Computed values

## tetragonal Mg<sub>2</sub>CdZnO<sub>4</sub> in P4mm
GGA-PBEsol results
formation energy per atom: -1.92 eV atom⁻¹

## trigonal TaW<sub>3</sub>S<sub>6</sub>Te<sub>2</sub> in P3m1
rev-vdW-DF2 results
formation energy per atom: -0.73 eV atom⁻¹

## monoclinic Sc<sub>2</sub>Ga<sub>3</sub>AlN<sub>6</sub> in Cm
MACE-MPA-0 (machine-learned potential) results
formation energy per atom: -0.97 eV atom⁻¹

## monoclinic FeCoNi in P2/m
GGA-PBE results
formation energy per atom: -0.03 eV atom⁻¹

## hexagonal AuAg in P-6m2
MACE-MPA-0 (machine-learned potential) results
formation energy per atom: -0.04 eV atom⁻¹
experiment: Ag0.5Au0.5 (alloy, Fm-3m): formation enthalpy = -0.95 kcal/mol (solid solution)

## monoclinic VWSi<sub>4</sub> in C2/m
GGA-PBEsol results
formation energy per atom: -0.50 eV atom⁻¹

## orthorhombic TiPtSi<sub>2</sub> in Pmc2<sub>1</sub>
PET-OMat-S (machine-learned potential) results
formation energy per atom: -0.58 eV atom⁻¹

## cubic ordered GaSb<sub>0.25</sub>P<sub>0.75</sub> in P-43m
PBEsol+D3(BJ)-ATM results
formation energy per atom: -0.24 eV atom⁻¹